DFT results

Na<sub>2</sub>PbHfSe<sub>4</sub> (space group P2/m, monoclinic) was studied in DFT (PBEsol), where its E<sub>form</sub> equals -1.06 eV atom⁻¹.

ordered CuGaSe<sub>0.25</sub>S<sub>0.25</sub>Te<sub>1.5</sub> (space group Pm, monoclinic) was studied in DFT (PBEsol), where its E<sub>form</sub> equals -0.14 eV atom⁻¹.

HfZrIr2Co2In2 (space group P-4m2) was studied in DFT-LDA (remark: doubtful: it includes the strain energy of another functional's geometry), where its E<sub>form</sub> equals -0.49 eV atom⁻¹.

Within HSE06 hybrid DFT, ditungsten nitride (W<sub>2</sub>N) (space group P4<sub>2</sub>/mnm, tetragonal) is found to have an E<sub>form</sub> of 0.09 eV atom⁻¹. In experiments on W2N (Fm-3m), the formation enthalpy is -17 kcal/mol (298 K).